{"formula": "Ni6In5Sn", "sg": "R32", "case": "shear strain of +0.75% between the [0001] and [1-100] directions", "xc": "PET-OMAD-S (machine-learned potential)", "remark": "without LO-TO splitting", "top zone-centre optical mode [cm-1]": 232}
{"formula": "SrAgSi", "sg": "I-4m2", "xc": "PBEsol", "basal-plane resistivity scaling figure of merit (ρ0λ) [10⁻¹⁶ Ω m²]": 22.96, "product of resistivity and electron mean free path along the c direction [10⁻¹⁶ Ω m²]": 22.23, "Hill-averaged Poisson ratio": 0.315, "polycrystalline longitudinal sound velocity [km s⁻¹]": 4.155, "speed of sound (shear waves, polycrystal) [km s⁻¹]": 2.161, "Debye temperature from elastic constants [K]": 248.7}